{"formula": "bare Ru(0001)", "case": "reaction [C6H6N]* + Hf(MeCp)2Me2 → Me* + [C6H6N]Hf(MeCp)2Me* (Hf(MeCp)2Me2 = dimethylbis(methylcyclopentadienyl)hafnium) at a full inhibitor layer of aniline (bound by aniline → C6H6N* + ½ H2; 1.9 per nm²), 1.57 nm² cell", "xc": "r²SCAN+rVV10", "remark": "an unconfirmed saddle", "Bader charge of the reacting Ru atom at the transition state [e]": 0.09, "Bader charge of the reacting N atom at the transition state [e]": -1.17, "Bader charge of the reacting Hf atom at the transition state [e]": 2.17, "Bader charge of the reacting C atom at the transition state [e]": -0.49}